Simulation summary

HSE06 hybrid DFT gives MgCdZn4Se6 [P3m1] (-2.25% uniaxial strain along [1-100]) a lattice constant a of 4.045 Å, a lattice constant c of 20.31 Å, a density of 4.955 g/cm³, a mean distance to the nearest neighbour of 2.482 Å, a shortest distance from Mg to its first shell of neighbours of 2.527 Å and a longest distance from Mg to its first shell of neighbours of 2.576 Å. HSE06 hybrid DFT gives CoMn₅ [Amm2] a volume of 10 Å³/atom. SevenNet-0 (machine-learned potential) predicts that CaRuO4 [I41/a] (remark: not the ground state) has a lowest optical phonon at the zone centre (negative if imaginary) of 111.3 cm⁻¹. r2SCAN meta-GGA predicts that BaPbTaNbO6 [F-43m] has a formation energy of -2.7 eV/atom. HSE06 hybrid DFT gives AcLaSeTe₃Tl₂ [C2/m] (-1% (001) biaxial strain) an electron effective mass of 0.63 m_e. DFT-LDA predicts that Hf5Mo4 [P-3m1] has a density of states within about 0.2 eV of the Fermi level of 1.121 states/eV per atom. HSE06 hybrid DFT gives Cu₂S₂Se₂TiZn [Aem2] (remark: doubtful) a computed band gap of 0.4 eV. DFT (PBEsol) gives TlSe-type In₀.₅Ga₀.₅Se (starting from the I4cm structure) a volume of 25 Å³/atom. r2SCAN meta-GGA predicts that Fe₂MnTa₃ [P4/mmm] has a spin polarisation near the Fermi level of 52.33 %, a shear modulus (Hill average) of 95.67 GPa, a Young's modulus (Hill average) of 251.0 GPa, an elastic constant C11 of 390.2 GPa, an elastic constant C12 of 132.5 GPa and an elastic constant C13 of 150.6 GPa. HSE06 hybrid DFT gives AmF₂O₂Rb [R3̄m] (+1.5% (112̄0) biaxial strain) (remark: doubtful) a computed band gap of 2.7 eV. DFT-LDA gives CaGe₂IrMn [I4̄m2] a volume of 17 Å³/atom. HSE06 hybrid DFT predicts that Hg₂MgSeTe₂ [P3m1] has a computed band gap of 0.6 eV. r2SCAN meta-GGA predicts that MgAg2GeSe4 [C2] has a median energy of the optical transitions of 4.826 eV. PET-OMat-S (machine-learned potential) predicts that AgScSe₄Zr [Imma] has a formation energy of -1.2 eV/atom. LDA (VWN) gives V2S3Se [P3m1] a density of states within about 0.2 eV of the Fermi level of 1.056 states/eV per atom and a largest spin moment on one atom of 0.000 μB. BLYP+D3 predicts that GaGeSbSe [P3m1] (remark: doubtful: it relaxed to a cell whose proportions differ from the given one's by over 8%) has a bulk modulus of 33 GPa. DFT (PBEsol) gives ordered GaSe₀.₂S₀.₈ [Immm] a bulk modulus of 75 GPa. BEEF-vdW gives LuNbO₄ [I4₁/a] (lattice parameters set to LuBiO₄ values) a computed band gap of 3.7 eV. LDA (VWN) predicts that FeMnPdRh [I4̄m2] (under 9 GPa pressure) has a magnetic moment of 0.0 μB/atom. rev-vdW-DF2 gives PtSe₄Ta [P2/m] (under 1 GPa pressure) a density of states within about 0.2 eV of the Fermi level of 0.556 states/eV per atom. PET-OMat-S (machine-learned potential) predicts that InNNi₂Sc [P4/mmm] has a lowest optical phonon at the zone centre (negative if imaginary) of 67.42 cm⁻¹. DFT (PBEsol) predicts that Ca2Nb2O7 [C2/m] (+2% biaxial strain in the (001) plane) (remark: doubtful) has an electron effective mass of 2.11 m_e. PET-OMat-S (machine-learned potential) gives B2Al4N5As [P3m1] a formation energy of -0.8 eV/atom. DFT (PBEsol) predicts that Mo₃Nb₄W₂ [P3̄m1] has a volume of 16 Å³/atom.